Computed values

At the DFT (PBEsol) level, ordered Sn₀.₅Ge₀.₅Te (C2/m) shows a unit-cell parameter a of 7.468 Å, a unit cell dimension b of 4.280 Å, a length of lattice vector c of 7.500 Å, a calculated density of 6.580 g/cm3, a mean nearest-neighbour distance of 2.996 Å and a conventional unit cell angle β of 109.9 deg.